Calculated properties

Formula	Symmetry	Method	Remark	Formation energy [eV per atom]
Al<sub>5</sub>P<sub>2</sub>As<sub>3</sub>	R3m, No. 160	LAK	doubtful: it includes the strain energy of another functional's geometry	-0.64
monoclinic InGaO<sub>3</sub>	C2/m, No. 12	LDA	-	-1.96
Pt2Pd6SiGe7	Cm	PET-OMat-S (machine-learned potential)	-	-0.47
KNa<sub>3</sub>Ta<sub>2</sub>Nb<sub>2</sub>O<sub>12</sub>	P-4m2, No. 115	GGA-PBEsol	doubtful: it includes the strain energy of another functional's geometry	-2.63